Simulation summary

binary-encounter-Bethe (BEB) theory on Hartree-Fock orbitals with an ωB97M-V threshold gives gaseous SiH2F(NsBu2) (name: (di-sec-butylamino)fluorosilane) (remark: not checked against measurements) a Maxwell-averaged electron ionisation rate coefficient ⟨σv⟩ at Te = 2 eV of 4.5e-16 m³/s, a Maxwell-averaged electron ionisation rate coefficient ⟨σv⟩ at Te = 3 eV of 3.8e-15 m³/s, a Maxwell-averaged electron ionisation rate coefficient ⟨σv⟩ at Te = 5 eV of 2.8e-14 m³/s and a Maxwell-averaged electron ionisation rate coefficient ⟨σv⟩ at Te = 10 eV of 1.6e-13 m³/s.
ωB97M-V/SMD//B3LYP-D4 with no outer waters predicts that the [ZrF3(H2O)5]⁺ cation in water (distorted square antiprismatic, singlet) has a lowest Zr–F Wiberg bond index of 0.67, a max. WBI(Zr–F) of 0.69, a lowest Zr–H2O bond order (Wiberg) of 0.25 and a largest Zr–water Wiberg bond order of 0.31.
HSE06 gives a C–H defect pair (C_O–H_i) in alpha-quartz silica (charge 0, spin 1/2, about C1 symmetry, nucleus: O with 2 Si at 1.60 to 1.62 Å, 2.75 Å from the atom with the most spin) a principal component of A(¹⁷O) with the smallest absolute value of -7.67 MHz, a ¹⁷O principal hyperfine coupling constant (middle by magnitude) of -7.81 MHz, an oxygen-17 hyperfine interaction tensor eigenvalue farthest from zero of -17.3 MHz and a core spin-polarisation contribution to A_iso(¹⁷O) of 2.21 MHz.
harmonic transition-state theory on r2SCAN+rVV10//rev-vdW-DF2 predicts that SiHF2* → SiHF* + F* on the Si-terminated C54-TiSi2(111) surface (remark: the same calculation in rev-vdW-DF2 missed its lab check on barriers) has a log10(kf/s⁻¹) at 200 °C of 7.9, a log10(kf/s⁻¹) at 300 °C of 8.7, a log10(kf/s⁻¹) at 400 °C of 9.3 and a log10 of the reverse rate coefficient in s⁻¹ per surface site at 300 °C, for unit coverages of the reacting species of 10.4.
HSE06 gives F in an interstitial position in diamond cubic silicon (Fd-3m, #227) (remark: a lower state may be missing; this method missed its lab check) a (+/−) CTL above the VBM of 0.78 eV and a (+/−) CTL below the CBM of 0.36 eV.
r2SCAN gives O_i defect in amorphous In-Zn oxide, cation ratio In:Zn = 5:1 (at a site where it rests at charge 0 as a peroxide ion, with O bonded to Zn at 2.05 Å, In at 2.30 Å, In at 2.37 Å, and O bonded to In at 2.12 Å, In at 2.23 Å, In at 2.39 Å, Fermi level at the conduction band minimum, against ½O2) (remark: a learned potential made the glass; not checked against measurements, and a related check on crystals missed; one site in one model; in a larger cell the conduction band may take its electrons) an E_form, charge state -2 of 0.25 eV.
r2SCAN gives wurtzite AlN with In on 16.7% of the cation sites, with the dopants filling whole columns along c (stress-free, Al40In8N48 cell) an ε⊥^S (static, E ⊥ c) of 8.44 and a static dielectric tensor component ε33 at fixed strain of 9.93.
HSE06 gives the peroxide state of self-trapped holes (charge +2) in amorphous In-Ga oxide with cation ratio In:Ga = 1:1 (on atoms within a few Å of an O site at the top of the valence band, originally bonded to In at 2.04 Å, In at 2.10 Å, In at 2.11 Å) (remark: a learned potential made the glass; not checked against measurements, and a related check on crystals missed; a single hole may be bound too weakly; one site in one model) a correlation energy U of -0.22 eV.
DD-PBE0 on HSE06 geometries gives a Zn vacancy in IGZO (InGaZnO4) (P2/m, #10) (Ga and Zn ordered in rows, charge +1, spin 1/2, about C1 symmetry, nucleus: In with 6 O at 2.15 to 2.23 Å, 4.69 Å from the atom with the most spin) (remark: the state is in doubt) an e²Qq/h of ¹¹⁵In of 193 MHz and a net unpaired spin inside the atomic Voronoi polyhedron of 0.000 electrons.
rev-vdW-DF2 predicts that Ti(NH2)Cl(ads) on TiN(100) with N/Ti termination (remark: this method missed its lab check) has an E_f (vs. Ti(s), HCl(g), NH3(g), H2(g)) of -2.88 eV.
r2SCAN+rVV10 predicts that a Cl atom (bonded to Zr; one of 2 alike) of intact adsorbed ZrCl4 on uncovered (111) face of aluminum (coverage 0.91 per nm²) has a bonded Cl–Zr distance of 2.39 angstrom and a perpendicular height above the outermost heavy atom of the adsorbate-free substrate of 3.5 angstrom.
rev-vdW-DF2 gives a single Si_Ru defect on a site 3.9 Å under the stepped (10-15) surface of Ru a vertical offset of Si above the highest atoms of the clean substrate of -3.88 angstrom, a Si displacement from the ideal lattice site of 0.01 angstrom, a closest silicon–ruthenium contact distance of 2.64 angstrom, a Si Bader charge of 0.39 e and a Δr_max (host atoms) of 0.04 angstrom.
harmonic transition-state theory on RPBE//rev-vdW-DF2 gives the reaction CH3C(CH2)NH2* → CH2C(CH2)NH2* + H* on Si-terminated CoSi2(111) a log10(kf/s⁻¹) at 200 °C of 4.4, a log10(kf/s⁻¹) at 300 °C of 5.9, a log10(kf/s⁻¹) at 400 °C of 6.9, a log10 of the reverse rate coefficient in s⁻¹ per surface site at 300 °C, for unit coverages of the reacting species of 7.3 and a log10 of the reaction probability per gas-surface collision at 300 °C of -8.7.
r2SCAN+rVV10 predicts that a free-standing (010) film of 5 cation layers cut from monoclinic (P21/c) Hf0.5Zr0.5O2 (Hf and Zr in alternate planes, bare) (remark: not checked against measurements; it may have no barrier to the lower form; only metastable) has an average bond length d_avg of O coordinated to 2 metal atoms at the surface with higher E_vac of 1.98 angstrom, a mean atoms-in-molecules (AIM) charge per O atom bonded to 2 cations at the face whose vacuum level lies higher of -1.24 e, an average bond length d_avg of O coordinated to 4 metal atoms at the surface with higher E_vac of 2.23 angstrom and a mean atoms-in-molecules (AIM) charge per O atom bonded to 4 cations at the face whose vacuum level lies higher of -1.37 e.
r2SCAN + Boltzmann transport with a constant mean free path predicts that La2Zn5Sn intermetallic (Cmcm, #63) (r2SCAN structure, axes a < c < b) (remark: not checked against measurements) has a three-axis average of the transverse orbital MR at a field-mean free path product of 100 T nm of 3.1 %, a three-axis average of the transverse orbital MR at a field-mean free path product of 1000 T nm of 74 %, an orbital LMR at B × MFP = 100 T nm (mean of three axes) of 1.6 % and an orbital LMR at B × MFP = 1000 T nm (mean of three axes) of 32 %.
rev-vdW-DF2//r2SCAN+rVV10 gives the reaction Mo(cht)(CO)2* + H2 → Mo(cht)(CO)(H2)* + CO on amorphous Si3N4 with 4.3 NH2 and 4.3 NH per nm², carrying the product of Mo(cht)(CO)3 → Mo(cht)(CO)2* + CO (1.16 nm² cell) (remark: not checked against measurements; its edge-sharing tetrahedra may be unusually reactive; one patch of a glass that a learned potential made; the slab has a lower form) a transition-state energy relative to the adsorbed state of 2.01 eV, a ΔETS (vs. separated reactants) of 1.94 eV, a reaction energy before product desorption, relative to the separated reactants of 1.35 eV, a reaction energy to the fully separated products, referenced to the separated reactants of 1.51 eV and a ΔE_des (gaseous product) of 0.16 eV.
PBE0-D3(BJ)//ωB97X-D3(BJ) gives the gas-phase dissociative electron attachment e⁻ + HfCl(OMe)3 → Hf(OMe)3⁻ + Cl (remark: not checked against measurements) an Eth (thermochemical, 0 K) of 5.05 eV.
HSE06 gives substitutional Re on the Ti site in freestanding TiS3 monolayer (remark: a shallow level, mostly set by the cell's size; depends on the cell's size; such values missed their lab check) a (+/0) CTL above the VBM of 0.81 eV, a donor ionization energy (+/0) of 0.28 eV and a (+1/0) transition level referenced to vacuum of -4.96 eV.
a collision-limit estimate on PBE0-D3(BJ) predicts that the gas-phase reaction Fe(CO)4(py) → Fe(CO)3(py) + CO (py: pyridine) (remark: not checked against measurements; a ground state's spin is unsure) has a common logarithm of an upper bound on the high-pressure-limit rate constant in s⁻¹ at 200 °C of 7.5, a common logarithm of an upper bound on the high-pressure-limit rate constant in s⁻¹ at 300 °C of 9.6 and a common logarithm of an upper bound on the high-pressure-limit rate constant in s⁻¹ at 400 °C of 11.1.
HSE06-D3(BJ)//r2SCAN+rVV10 gives the reaction Hf* + TMEDA(g) → Hf(TMEDA)* (TMEDA = tetramethylethylenediamine) at a top Hf atom (originally bonded to 6 F) on amorphous HfF4 (1.39 nm² cell) (remark: not checked against measurements; one site of one small amorphous model) a reaction energy of the ligand's uptake of -2.13 eV.
one-shot HSE06 on r2SCAN+rVV10 orbitals and geometries predicts that a vacuum-separated ZrO2 (101) slab containing 8 cation planes and constructed from the non-centrosymmetric orthorhombic structure (space group Pca2_1) (polar axis c, with 3 H2O taken up on each face per 37 Å² cell) (remark: not checked against measurements) has a bulk energy of the parent phase with respect to monoclinic P21/c bulk of 62.4 meV per cation.
binary-encounter-Bethe (BEB) theory on Hartree-Fock orbitals with an ωB97M-V threshold predicts that gaseous GaH2(PH3) (name: dihydrido(phosphine)gallium) (remark: not checked against measurements) has a Maxwell-averaged electron ionisation rate coefficient ⟨σv⟩ at Te = 2 eV of 9.8e-16 m³/s, a Maxwell-averaged electron ionisation rate coefficient ⟨σv⟩ at Te = 3 eV of 4.6e-15 m³/s, a Maxwell-averaged electron ionisation rate coefficient ⟨σv⟩ at Te = 5 eV of 2e-14 m³/s and a Maxwell-averaged electron ionisation rate coefficient ⟨σv⟩ at Te = 10 eV of 8e-14 m³/s.
PBEsol on HSE06 geometries gives the model's 29 Si atoms bonded to four O in the amorphous SiO2 in a stack of SiO2 on strain-free, (001)-oriented Si0.5Ge0.5 (remark: atoms' shifts narrowly missed their lab check; one small model of the interface; the alloy is an ordered stand-in; the frozen core made Si's shifts 12% too large in test molecules; includes this model's interface dipole) a mean initial-state Si 2p binding energy shift relative to the average in the Si0.5Ge0.5 interior of 1.34 eV, a minimum initial-state ΔBE(Si 2p) vs. mean line in the Si0.5Ge0.5 interior of 1.10 eV and a maximum initial-state chemical shift of the Si 2p binding energy from its average inside the Si0.5Ge0.5 of 1.82 eV.
r2SCAN-D4//ωB97X-D3(BJ) predicts that the reactant complex (RC) of HfI4(g) + SiF(OH)(OSiH3)2(g) → Hf(OSiF(OSiH3)2)I3(g) + HI(g) (singlet; second reactant: a molecular model of a silanol beside a fluoride; surface modeled: silica) (remark: not checked against measurements) has an enthalpy relative to the separated reactants at 298 K of -54.0 kJ/mol.
scalar-relativistic Hartree-Fock predicts that an isolated Be⁰–Zr⁰ atom pair (lowest electronic state found, relative to the separate atoms) (remark: not checked against measurements) has an interaction energy at a separation of 0.35 Å of 1000.6 eV, an interaction energy at a separation of 0.4 Å of 713.2 eV, an interaction energy at a separation of 0.45 Å of 518.4 eV, an interaction energy at a separation of 0.5 Å of 385.1 eV, an interaction energy at a separation of 0.6 Å of 226.1 eV and an interaction energy at a separation of 0.7 Å of 141.0 eV.
r2SCAN + Landauer transport predicts that the fcc Cu(111) / Si-terminated fluorite CoSi2(111) junction (listed from the bottom up, matched at 9:4 surface cells, strained by up to 0.5%, close-packed rows parallel) (remark: this method missed its lab check on sharp joins of pure metals; an idealized interface) has an areal resistance of 1.72 fΩ m², a ⟨R⟩ for electrons impinging from the bottom Cu lead of 67.7 %, a mean backscattering probability for electrons from the upper CoSi2 of 56.0 % and a Landauer conductance per unit cross-sectional area of 0.3595 ×10¹⁵ S/m².
r2SCAN+rVV10 gives the Ruddlesden–Popper (RP) compound Sr3Hf2O7 (stress-free, space group Cmc21) (remark: not checked against measurements) a normalized projection of the VBM onto O atoms of 0.95, a fraction of Hf character at the bottom of the conduction band of 0.82, a fraction of Sr character at the bottom of the conduction band of 0.13 and a fraction of O character at the bottom of the conduction band of 0.05.
r2SCAN+rVV10 gives a single Hf adatom on suspended graphene containing a H-passivated divacancy, one H on each of its 4 edge atoms (at its deepest site) (remark: a lower state that displaces an atom of the sheet isn't counted) an atom-to-midplane distance of the sheet of 0.85 angstrom, a Bader charge on the Hf atom of 1.85 e, a Hirshfeld moment on Hf of 0.00 μ_B, a total magnetic moment of 0 μ_B and a nearest-neighbour Hf–C distance of 2.23 angstrom.
PBEsol gives YPdTl (P-62m) (r2SCAN structure) a ρλ along the a axis at constant λ of 28.8 ×10⁻¹⁶ Ω m², a ρλ along the c axis at constant λ of 9.53 ×10⁻¹⁶ Ω m² and a ρλ product (constant mean free path, from the direction-averaged conductivity) of 17.2 ×10⁻¹⁶ Ω m².
ωB97M-V//ωB97X-D3(BJ) predicts that the unimolecular decomposition of Si(CF3)Cl2(g) to Si(CF3)Cl(g) and Cl(g) (remark: not checked against measurements) has a BDE(0 K) of 3.11 eV.
PBEsol (partly with r2SCAN force constants) + T-matrix and Boltzmann transport gives substitutional La on the B site in zinc-blende boron phosphide (neutral, La relaxed off the site, 1e20 defects/cm³, 300 K, relaxation-time approximation) (remark: the same calculation in r2SCAN missed its lab check; from a small supercell, whose images affect the defect strongly; the force constants are rough) a frequency below which phonons carry 50% of the heat of 6.6 THz and a phonon mean-free-path threshold below which 50% of heat conduction occurs of 47 nm.
HSE06 on r2SCAN geometries gives an O atom (bonded to 3 In; 3.98 Å from the defect) at interstitial H (charge +1; as a hydroxyl; nearest metals In at 2.6 Å, In at 2.6 Å, In at 2.7 Å, In at 3.2 Å and In at 3.5 Å) in a-In–Ga–Zn–O with cation ratio In:Ga:Zn = 4:1:1 (remark: such values missed their lab check; a learned potential made the glass; the structure isn't a minimum in HSE06) a ¹⁷O quadrupole coupling C_Q (eQV_zz/h) of 5.20 MHz.